Calculated properties

Compound, Symmetry, measured, Method, Remark, E_form [eV atom⁻¹]
orthorhombic yttrium scandium gallium nitride (YSc2GaN4), Pmm2, -, PBEsol, -, -1.31
trigonal CaAu2AgZn2 intermetallic, P-3m1, -, BEEF-vdW, -, -0.41
rhombohedral lithium gold bromide (Li4AuBr5), R3m, -, vdW-DF-cx, -, -1.41
tetragonal yttrium titanium tantalum oxide (YTi2TaO8), I-4m2, -, r2SCAN+D3(BJ)-ATM, doubtful: it includes the strain energy of another functional's geometry, -3.31
monoclinic Y6N3S2O, C2/m, -, SevenNet-l3i5 (machine-learned potential), -, -1.98
orthorhombic francium gold selenide (FrAuSe), Cmcm, -, r2SCAN, -, -0.85
cubic ScRhCuZn intermetallic, F-43m, -, LAK, -, -0.49
monoclinic K2TeBr3Cl3, Cm, -, HSE06, -, -1.21
hexagonal TaRh2 intermetallic, P63/mmc, -, r2SCAN, -, -0.55
tetragonal TaCu3Al2 intermetallic, P4/mmm, -, revTPSS, -, -0.14
NaScSTe, Cc, -, WC, -, -1.44
orthorhombic Cu2HgGeS2Se2, Fmm2, -, LDA, doubtful: it includes the strain energy of another functional's geometry, -0.30
orthorhombic MgRuZn intermetallic, Imma, -, r2SCAN, -, -0.13
orthorhombic magnesium mercury zinc oxide (MgHgZn2O4), Pmm2, -, PBEsol, -, -1.43
tetragonal niobium ruthenium zinc germanide (NbRu4Zn2Ge), P4/mmm, -, HSE06, -, -0.38
monoclinic Ta6Zn2GaAl3 intermetallic, C2, -, AM05, doubtful: it includes the strain energy of another functional's geometry, -0.15
hexagonal niobium diboride, -, formation enthalpy = -59 kcal/mol (298 K), optB88-vdW, doubtful: it includes the strain energy of another functional's geometry, -0.67
BaCuO2, P4/mmm, -, RPA@r2SCAN, -, -1.79
monoclinic rubidium lithium cadmium oxide (RbLiCd3O4), Cm, -, LDA, doubtful: it includes the strain energy of another functional's geometry, -1.44
SrCoF6, R-3m, -, PBEsol, doubtful, -2.55
cubic FeIn intermetallic, Pm-3m, -, HSE06, -, 0.40
hexagonal Rh6ZnGaSn4 intermetallic, P6/mmm, -, PBEsol, -, -0.36
tetragonal tantalum zirconium carbide (Ta2ZrC3), P4/nmm, -, WC, -, -0.82
trigonal TaMo2SiC4, P3m1, -, SevenNet-l3i5 (machine-learned potential), doubtful: it relaxed to a cell whose proportions differ from the given one's by over 8%, 0.19